Computed values

According to DFT (PBEsol), ZrAgAl (space group P-62m) has a lowest optical phonon frequency at Γ (imaginary shown as negative) of 91.97 cm-1.
At the PET-OMAD-S (machine-learned potential) level, PtCu4 (space group I4/m, tetragonal) shows a lowest optical phonon frequency at Γ (imaginary shown as negative) of 130.3 cm-1.
At the DFT (PBEsol) level, Mg4Au5Al (space group P4/mmm, tetragonal) shows a lowest optical phonon frequency at Γ (imaginary shown as negative) of 36.77 cm-1.
According to SevenNet-l3i5 (machine-learned potential), CaYO2Cl (space group C2/m, monoclinic) has a lowest optical phonon frequency at Γ (imaginary shown as negative) of 64.44 cm-1.
According to DFT (PBEsol), ScPtIn2 (space group I4/mmm) has a lowest optical phonon frequency at Γ (imaginary shown as negative) of 38.37 cm-1.
At the r2SCAN meta-GGA level, Ca3WN3 (space group P63/m, hexagonal) shows a lowest optical phonon frequency at Γ (imaginary shown as negative) of 85.45 cm-1.
According to PET-OMat-S (machine-learned potential), SrAu2SnSe4 (space group I222, orthorhombic) has a lowest optical phonon frequency at Γ (imaginary shown as negative) of 23.06 cm-1.
At the DFT (PBEsol) level, SrLa2 (space group P-3m1, trigonal) shows a lowest optical phonon frequency at Γ (imaginary shown as negative) of 37.78 cm-1.
According to MACE-MPA-0 (machine-learned potential), Ti5NbZn6 (space group Immm, orthorhombic) has a lowest optical phonon frequency at Γ (imaginary shown as negative) of 103.4 cm-1.
At the DFT (PBEsol) level, ScMnGe (space group I4/mmm, tetragonal) shows a lowest optical phonon frequency at Γ (imaginary shown as negative) of 136.1 cm-1.
According to SevenNet-l3i5 (machine-learned potential), Na4InBr5 (space group I4/m, tetragonal) has a lowest optical phonon frequency at Γ (imaginary shown as negative) of 31.12 cm-1.
According to DFT (PBEsol), Zr4Sb2AsP (space group P-3m1, trigonal) has a lowest optical phonon frequency at Γ (imaginary shown as negative) of 93.93 cm-1.